Simulation summary

Task: estimate the WC result for nine-layer rhombohedral barium ruthenate (+0.8% uniaxial strain along [0001]).
Answer: density of states within about 0.4 eV of the Fermi level 0.596 states/eV per atom

Q: What does MACE-MPA-0 (machine-learned potential) give for SrCa4O5 (space group C2/m)?
A: The bulk modulus is 103 GPa.